Simulation summary

Ba3Bi2O6 (space group P-1) | r2SCAN meta-GGA | effective mass of conduction electrons along a direction inclined 11° to the reciprocal lattice vector a* 1.6 m0 | electron effective mass at 14° from the b axis 4.7 m0 | m_e* (7° from [001]) 9.2 m0
Rb2XeF8 (space group Imm2) | r2SCAN meta-GGA | conduction-band effective mass along a 2.2 m0 | conduction-band effective mass along b 11 m0
Y2CuInTe4 (space group Cmcm) | r²SCAN+rVV10 shifted to the HSE06 gap | refractive index at 589 nm for light polarized along a 4.09 | index of refraction along b at a wavelength of 589 nm 3.87 | n (E ∥ c, λ = 589 nm) 3.91
Tl2SiS3 (space group P-1) | r²SCAN+rVV10 | K/G 2.36 | speed of longitudinal sound waves 2.47 km/s | transverse sound velocity 1.29 km/s | average speed of sound 1.44 km/s | Debye temperature 145 K | amorphous limit of the lattice thermal conductivity 0.32 W/mK
SrNi2Si2 (space group Fddd) | r2SCAN meta-GGA | reflectance dip wavelength 550 nm | reflectivity at the dip 36 %
KCa2IO6 (space group Pmn21) | r2SCAN meta-GGA | average K Bader charge 0.85 e | average Ca Bader charge 1.62 e | average I Bader charge 3.65 e | average O Bader charge -1.29 e
CuPdTe4 (space group P2/m) | r2SCAN meta-GGA | elastic constant C11 91.6 GPa | elastic constant C12 54.0 GPa | elastic constant C13 41.1 GPa | elastic constant C22 105 GPa | elastic constant C23 43.0 GPa | elastic constant C33 95.0 GPa
Na3CrN3 (space group Cmc21) | r²SCAN+SOC | E_g (r2SCAN+SOC) 0.72 eV
Pd9ZnIn2 (space group P4/mmm) | r2SCAN meta-GGA | ε″ (interband, 3 eV) 9.7 | ε″ (interband, 5 eV) 5.1
Ti2W (space group P21/m) | r2SCAN meta-GGA | shortest Ti–W distance 2.62 Å | distance between nearest titanium atoms 2.66 Å | distance between nearest tungsten atoms 2.67 Å
KMnP (space group P4/nmm) | r2SCAN meta-GGA | T_MFA 1230 K | Weiss constant θ -2430 K | spin-wave bandwidth 142 meV | slowest spin-wave velocity v_sw 9.3 km/s
Ca2YHfAs4 (space group P2/m) | r2SCAN meta-GGA | ε″ (interband, 3 eV) 5.3 | ε″ (interband, 5 eV) 9.7
Tl2CdBr4 (space group Pbam) | r²SCAN+SOC | SOC-induced valence-band spin splitting 0.00 meV | valence-band spin-splitting coefficient α 0.00 eV Å | spin-splitting energy ΔE (CB) 0.00 meV | linear spin-splitting coefficient of the conduction band 0.00 eV Å
YMg4Cu2 (space group Cmmm) | r2SCAN meta-GGA | Y 4d contribution to N(E_F) in states per eV per Y atom 1.20 | Cu 3d contribution to N(E_F) in states per eV per Cu atom 0.088
Pd8AsP2 (space group C2/m) | r2SCAN meta-GGA | average Pd Bader charge -0.03 e | average As Bader charge 0.12 e | average P Bader charge 0.06 e
K3Pm2TmSe6 (space group C2/m) | r²SCAN+rVV10 | m_h* along a 0.52 m0 | hole effective mass along the b axis 0.52 m0 | hole effective mass perpendicular to the ab plane 2.9 m0
TlCaZrF7 (space group Cmcm) | r2SCAN meta-GGA | conduction-band effective mass along a 0.87 m0 | m_e* along c 1.2 m0 | conduction-band effective mass along b 2.8 m0
K5CuSb2 (space group R-3m) | GW (G₀W₀@r²SCAN) | theoretical direct band gap 2.00 eV | Z_VBM 0.73 | renormalisation factor Z at the conduction-band minimum 0.78 | theoretical SOC-corrected band gap 1.71 eV | theoretical minimum vertical band gap in the presence of SOC 1.87 eV
Cs6H2Br3Cl (space group C2/m) | r²SCAN+rVV10 | Cs 5p orbital occupancy per atom 6.0 | mean energy of the filled cesium 5p states measured from the valence band edge -7.98 eV | H 1s orbital occupancy per atom 1.6 | mean energy of the filled hydrogen 1s states measured from the valence band edge -0.08 eV | Br 4p orbital occupancy per atom 5.8 | mean energy of the filled bromine 4p states measured from the valence band edge -1.97 eV
NiSb3(PO4)6 (space group R3) | r²SCAN+U | shear modulus G 48.4 GPa | Young modulus 119 GPa | Poisson ratio (ν) 0.23 | density ρ 3.76 g cm⁻³ | bulk modulus 72.2 GPa | universal anisotropic index 0.32
AgAu2Zn (space group P4/mmm) | r2SCAN meta-GGA (remark: metallic, and in good metals electrons carry most of the heat) | electronic thermal conductivity κ_e at 300 K estimated using the Wiedemann-Franz law 140 W/mK | K/G 5.44 | speed of longitudinal sound waves 3.36 km/s | transverse sound velocity 1.29 km/s | average speed of sound 1.47 km/s | Debye temperature 171 K | amorphous limit of the lattice thermal conductivity 0.51 W/mK
Th(TeO3)2 (space group P21/c) | r2SCAN meta-GGA | electron effective mass along an axis tilted 2 degrees from [10−1] 1.8 m0 | conduction-band effective mass along b 2.2 m0 | electron effective mass along an axis tilted 14 degrees from [101] 4.4 m0
C12H8Br2CuN2O5 (space group P-1) | r²SCAN+rVV10 | magnetic moment per atom 0.0 Bohr magnetons per atom
Hf3MnIr2 (space group Cmmm) | r2SCAN meta-GGA | ε″ (interband, 3 eV) 18 | ε″ (interband, 5 eV) 12
CoZn2 (space group Cmcm) | r2SCAN meta-GGA | formation energy 0.0 eV/atom
C12H16N6O6 (space group P21/c) | r²SCAN+rVV10 | formation energy -0.2 eV/atom
MgCdGe2As4 (space group I-4) | r²SCAN+rVV10 | elastic constant C16 -1.0 GPa
Rb2U3O8(SeO3)2 (space group P-1) | r2SCAN meta-GGA | shortest Se–O distance 1.69 Å | shortest U–O distance 1.80 Å | shortest Rb–O distance 2.88 Å
Ac2Au3Al4Ge (space group P-4m2) | r2SCAN meta-GGA | formation energy -0.8 eV/atom
La3Pd2Si2N3 (space group I4/mmm) | r2SCAN meta-GGA | mean ε2 over 800–2500 nm (interband only, no Drude term) 8.1
LiMgPdSb (space group F-43m) | HSE06 hybrid DFT | theoretical electronic band gap 0.0 eV
SrPd3B (space group I4mm) | r2SCAN meta-GGA | average Sr Bader charge 1.36 e | average Pd Bader charge -0.46 e | average B Bader charge 0.01 e